Calculated properties

| formula | symmetry | functional | result |
|---|---|---|---|
| KAgCdSeS | P-1 | SOGGA | ΔHf -0.59 eV/atom |
| LaRuGe | P63/mmc | DFT (r2SCAN) | product of resistivity and electron mean free path along the c direction 17.95 10⁻¹⁶ Ω m² |